At the LDA level, wurtzite ZnO [P6_3mc] (+2.25% shear strain between [11-20] and [1-100]) shows a reciprocal of the direction-averaged inverse hole effective mass of 0.461 mₑ, a strain energy of 0.743 meV/atom and a τ of 0.931 GPa. When unstrained ZnO (wurtzite, P63mc) is measured, the hole mass is 0.59 m_e (single value).
According to LDA, K2HgSnS2Te2 [Fmm2] (remark: doubtful: it includes the strain energy of another functional's geometry) has an E_f of -0.54 eV atom⁻¹.